{"formula": "hexagonal Gd2ScH3S3", "sg": "#189", "xc": "DFT-r2SCAN", "cell volume per atom [Å3/atom]": 15}
{"formula": "triclinic NiSiP2", "sg": "#2", "xc": "DFT-r2SCAN", "cell volume per atom [Å3/atom]": 15}